With G0W0 from r²SCAN (with r²SCAN's spin-orbit coupling added), we obtain for InAlSb2 (P-4m2) a computed least direct gap by G0W0 with spin-orbit coupling of 1.17 eV and a computed excess of the least direct gap over the band gap by G0W0 with spin-orbit coupling of 0.00 eV. With G0W0 from r²SCAN (with r²SCAN's spin-orbit coupling added), we obtain for Ca4SnS5 (I4/mmm) a computed least direct gap by G0W0 with spin-orbit coupling of 0.91 eV and a computed excess of the least direct gap over the band gap by G0W0 with spin-orbit coupling of 0.00 eV.